CuAl2O4 spinel(110) surface, outermost layer CuAlO2, subsurface O and, on the other side, outermost layer O, subsurface Al by r²SCAN -> γ_avg 1.82 J/m², isotropic part of the mean tensile surface stress 0.5 N/m
Ta3Mo5(011) surface (Immm, No. 71), outermost layer Ta, subsurface Mo, Mo, Ta, Mo and Ta and, on the other side, outermost layer Mo, subsurface Mo, Ta, Mo and Ta by r²SCAN -> γ_avg 3.28 J/m², isotropic part of the mean tensile surface stress 2.7 N/m
Sc3Ir4Zn(100) surface (P4/mmm, No. 123), outermost layer Sc3Zn, subsurface 4 Ir and, on the other side, outermost layer 4 Ir, subsurface Sc3Zn by r²SCAN -> γ_avg 2.66 J/m², isotropic part of the mean tensile surface stress 1.2 N/m
LaSb5O12(01-12) surface (R-3m, No. 166), outermost layer 2 O, subsurface LaSb and, on the other side, outermost layer SbO3, subsurface O by r²SCAN -> γ_avg 1.01 J/m², height of occupied surface states above the valence-band maximum (VBM) 1.01 eV, offset of the empty surface band minimum below the bulk CBM 0.40 eV, isotropic part of the mean tensile surface stress -0.2 N/m
K3OCl(010) surface (Pnma, No. 62), outermost layer KCl, subsurface K and, on the other side, outermost layer K, subsurface O by r2SCAN+rVV10 -> γ_avg 0.32 J/m², offset of the empty surface band minimum below the bulk CBM 0.29 eV, isotropic part of the mean tensile surface stress 0.3 N/m
Mn2CoGa (Imm2), (011) surface, ending in half a plane of Mn over Mn and Co and, on the other side, ending in half a plane of Mn over Ga by r²SCAN -> γ_avg 1.91 J/m², isotropic part of the mean tensile surface stress 1.9 N/m
InAl3P4 (P-43m), (110) surface, ending in InAlP2 over P and, on the other side, ending in P over 2 Al by r²SCAN -> γ_avg 0.94 J/m², offset of the empty surface band minimum below the bulk CBM 0.47 eV, isotropic part of the mean tensile surface stress 0.6 N/m
FeCo3Ga4 (P4/mmm), (001) surface, ending in half a plane of Ga over Fe and, on the other side, ending in half a plane of Ga over Co, Ga, Co, Ga and Co by r²SCAN -> γ_avg 2.00 J/m², isotropic part of the mean tensile surface stress 1.4 N/m
Ba4ErRu3O12(11-1) surface (Cm, No. 8), outermost layer BaO3, subsurface Ru and, on the other side, outermost layer BaO, subsurface BaO by r²SCAN -> γ_avg 0.99 J/m², isotropic part of the mean tensile surface stress 0.0 N/m
LiFe6Ge4(01-12) surface (R-3m, No. 166), outermost layer Li, subsurface Fe and, on the other side, outermost layer Fe, subsurface Ge by r²SCAN -> γ_avg 1.36 J/m², isotropic part of the mean tensile surface stress 1.6 N/m
Ir4ZnB3 (Pmmm), (010) surface, ending in Ir2ZnB2 over Ir2B and, on the other side, ending in Ir2B over Ir2ZnB2 by r²SCAN -> γ_avg 2.54 J/m², isotropic part of the mean tensile surface stress 1.5 N/m
Pd3Ga7(100) surface (Im-3m, No. 229), outermost layer Pd4Ga4, subsurface PdGa4 and, on the other side, outermost layer PdGa4, subsurface 2 Ga by r²SCAN -> γ_avg 1.19 J/m², isotropic part of the mean tensile surface stress 0.1 N/m
BaV6O11(10-11) surface (P63/mmc, No. 194), outermost layer a half-occupied layer of O, subsurface V, BaO2 and 3 V and, on the other side, outermost layer O, subsurface a half-occupied layer of O and V by r²SCAN -> γ_avg 1.33 J/m², isotropic part of the mean tensile surface stress 0.1 N/m
CaLa5In3(10-11) surface (P-62m, No. 189), outermost layer Ca, subsurface LaIn and, on the other side, outermost layer In, subsurface La by r²SCAN -> γ_avg 0.89 J/m², isotropic part of the mean tensile surface stress 0.7 N/m
SrIrGe3(101) surface (I4mm, No. 107), outermost layer a half-occupied layer of Sr, subsurface Ge and Ir and, on the other side, outermost layer a half-occupied layer of Sr, subsurface Ge and Ge by r²SCAN -> γ_avg 1.01 J/m², isotropic part of the mean tensile surface stress 1.1 N/m
TmIrSn(11-21) surface (P-62m, No. 189), outermost layer 2 Ir, subsurface 2 Tm and, on the other side, outermost layer IrSn, subsurface Tm by r²SCAN -> γ_avg 1.29 J/m², isotropic part of the mean tensile surface stress 1.7 N/m
Ca3Ag4Ge4 (Immm), (001) surface, ending in half a plane of Ca over 2 Ag and, on the other side, ending in half a plane of Ca over CaGe2 by r²SCAN -> γ_avg 0.92 J/m², isotropic part of the mean tensile surface stress 0.5 N/m
Sr2SnO4(110) surface (P42/ncm, No. 138), outermost layer Sr2SnO4, subsurface O and, on the other side, outermost layer O, subsurface Sr by r²SCAN -> γ_avg 1.08 J/m², height of occupied surface states above the valence-band maximum (VBM) 0.46 eV, offset of the empty surface band minimum below the bulk CBM 0.64 eV, isotropic part of the mean tensile surface stress 1.2 N/m
L10 VIr (P4/mmm), (001) surface, ending in V over Ir and, on the other side, ending in Ir over V by r²SCAN -> γ_avg 3.12 J/m², isotropic part of the mean tensile surface stress 0.8 N/m
V2PdC(0001) surface (R-3m, No. 166), outermost layer Pd, subsurface V and, on the other side, outermost layer V, subsurface C by r²SCAN -> γ_avg 1.95 J/m², isotropic part of the mean tensile surface stress 0.5 N/m
κ-Co3AlC(110) surface, outermost layer 2 Co, subsurface CoAlC and, on the other side, outermost layer CoAlC, subsurface 2 Co by r²SCAN -> γ_avg 2.51 J/m², isotropic part of the mean tensile surface stress 2.8 N/m
BaIr2In9(0001) surface (P6/mmm, No. 191), outermost layer 6 In, subsurface BaIr2In3 and, on the other side, outermost layer BaIr2In3, subsurface 6 In by r²SCAN -> γ_avg 0.80 J/m², isotropic part of the mean tensile surface stress 1.4 N/m
YBi12O20(111) surface (I23, No. 197), outermost layer 3 O, subsurface 3 Bi, 3 O and 3 O and, on the other side, outermost layer Bi3O7, subsurface 3 O by r²SCAN -> γ_avg 0.45 J/m², isotropic part of the mean tensile surface stress 0.3 N/m
BaSrZn(001) surface (I4mm, No. 107), outermost layer Ba, subsurface Zn and, on the other side, outermost layer Sr, subsurface Zn by r²SCAN -> γ_avg 0.30 J/m², cleavage energy E_cl 37.8 meV/Å², isotropic part of the mean tensile surface stress 0.3 N/m
Mn4GaAl3(010) surface (Pmmm, No. 47), outermost layer Mn2Al2, subsurface Mn2GaAl and, on the other side, outermost layer Mn2GaAl, subsurface Mn2Al2 by r²SCAN -> γ_avg 1.68 J/m², isotropic part of the mean tensile surface stress 1.1 N/m
EuMn2As2(0001) surface (P-3m1, No. 164), outermost layer Mn, subsurface As and Eu by r²SCAN -> γ_avg 1.06 J/m², isotropic part of the mean tensile surface stress -0.2 N/m
Sr3Ir4In4(211) surface (I-43m, No. 217), outermost layer 2 In, subsurface Ir and, on the other side, outermost layer In, subsurface SrIrIn by r²SCAN -> γ_avg 1.09 J/m², isotropic part of the mean tensile surface stress 1.0 N/m
Ba3Fe2PtO9 (C2/m), (100) surface, ending in half a plane of Fe over Fe and Ba2O6 and, on the other side, ending in 0.5 Fe (out of 2 Fe) over Ba2O6 by r²SCAN -> γ_avg 1.07 J/m², isotropic part of the mean tensile surface stress -1.4 N/m
Ca2ZnSi3 (Fmmm), (010) surface, ending in 1.5 Ca (out of 2 Ca) over ZnSi3 and, on the other side, ending in 0.5 Ca (out of 2 Ca) over ZnSi3 by r²SCAN -> γ_avg 1.08 J/m², isotropic part of the mean tensile surface stress 0.3 N/m
V5SiB2 T2 phase(101) surface, outermost layer a half-occupied layer of V, subsurface Si and, on the other side, outermost layer a half-occupied layer of V, subsurface B, V and V by r²SCAN -> γ_avg 3.60 J/m², isotropic part of the mean tensile surface stress 2.3 N/m
Hf3SiO8(111) surface (P-43m, No. 215), outermost layer O, subsurface 3 O and Hf3Si and, on the other side, outermost layer 3 O, subsurface O and Hf3Si by r²SCAN -> γ_avg 1.38 J/m², height of occupied surface states above the valence-band maximum (VBM) 0.94 eV, isotropic part of the mean tensile surface stress 2.8 N/m
CuGeAsSe (R3m), (01-12) surface, ending in AsSe over CuGe and, on the other side, ending in CuGe over AsSe by r²SCAN -> γ_avg 0.54 J/m², isotropic part of the mean tensile surface stress 1.1 N/m